Simulation summary

According to hybrid DFT (HSE06), F on O's site next to N on O's site in HfSiO4 [I41/amd] (in its lowest form at each charge) (remark: the pair may not be bound; not checked against measurements) has a lowest principal value of the elastic dipole (positive if it expands the crystal) (charge +2, Fermi level at the valence band top) of -0.4 eV, a middle principal value of the elastic dipole (positive if it expands the crystal) (charge +2, Fermi level at the valence band top) of 6.5 eV and a highest principal value of the elastic dipole (positive if it expands the crystal) (charge +2, Fermi level at the valence band top) of 13.0 eV.
At the DD-r2SCAN level, Ti on Hf's site next to interstitial Li in monoclinic HfO2 [P21/c] (in its lowest form at each charge) (remark: the supercell may bias an open shell's anisotropy; not checked against measurements) shows a lowest principal value of the elastic dipole (positive if it expands the crystal) (charge 0) of -4.4 eV, a middle principal value of the elastic dipole (positive if it expands the crystal) (charge 0) of -2.0 eV and a highest principal value of the elastic dipole (positive if it expands the crystal) (charge 0) of 3.9 eV.
At the DFT (r2SCAN) level, a nearest-neighbor Zn_Ga–As_Ga pair in zinc-blende gallium arsenide [F-43m] (most stable configuration of each charge state) shows a lowest principal value of the elastic dipole (positive if it expands the crystal) (charge +1, Fermi level at the valence band top) of 1.7 eV, a middle principal value of the elastic dipole (positive if it expands the crystal) (charge +1, Fermi level at the valence band top) of 1.8 eV and a highest principal value of the elastic dipole (positive if it expands the crystal) (charge +1, Fermi level at the valence band top) of 1.8 eV.
At the DD-r2SCAN level, a nearest-neighbor N_O–Ga_Si pair in α-quartz silica (most stable configuration of each charge state) (remark: the supercell may bias an open shell's anisotropy; not checked against measurements) shows a lowest principal value of the elastic dipole (positive if it expands the crystal) (charge 0) of 0.0 eV, a middle principal value of the elastic dipole (positive if it expands the crystal) (charge 0) of 2.5 eV and a highest principal value of the elastic dipole (positive if it expands the crystal) (charge 0) of 7.4 eV.
At the HSEsol level, a nearest-neighbor Na_Mg–Li_Mg pair in MgO (magnesium oxide) [Fm-3m] (most stable configuration of each charge state) (remark: the supercell may bias an open shell's anisotropy; not checked against measurements) shows a lowest principal value of the elastic dipole (positive if it expands the crystal) (charge -1, Fermi level at the valence band top) of 3.5 eV, a middle principal value of the elastic dipole (positive if it expands the crystal) (charge -1, Fermi level at the valence band top) of 6.3 eV and a highest principal value of the elastic dipole (positive if it expands the crystal) (charge -1, Fermi level at the valence band top) of 8.7 eV.
According to DD-r2SCAN, a nearest-neighbor V_Al–Zn_Al pair in corundum (aluminum oxide) (most stable configuration of each charge state) (remark: the supercell may bias an open shell's anisotropy; not checked against measurements) has a lowest principal value of the elastic dipole (positive if it expands the crystal) (charge -2, Fermi level at the valence band top) of 6.6 eV, a middle principal value of the elastic dipole (positive if it expands the crystal) (charge -2, Fermi level at the valence band top) of 21.5 eV and a highest principal value of the elastic dipole (positive if it expands the crystal) (charge -2, Fermi level at the valence band top) of 24.3 eV.
At the DFT (r2SCAN) level, the point defect Nb_Ga in wurtzite gallium nitride [P6_3mc] (most stable configuration of each charge state) (remark: not checked against measurements) shows a lowest principal value of the elastic dipole (positive if it expands the crystal) (charge +2, Fermi level at the valence band top) of 2.6 eV, a middle principal value of the elastic dipole (positive if it expands the crystal) (charge +2, Fermi level at the valence band top) of 11.7 eV and a highest principal value of the elastic dipole (positive if it expands the crystal) (charge +2, Fermi level at the valence band top) of 11.7 eV.
According to DFT (r2SCAN), the point defect P_Zr in rock-salt zirconium nitride [Fm-3m] (remark: not checked against measurements) has a lowest principal value of the elastic dipole (positive if it expands the crystal) of -2.0 eV, a middle principal value of the elastic dipole (positive if it expands the crystal) of -2.0 eV and a highest principal value of the elastic dipole (positive if it expands the crystal) of 2.5 eV.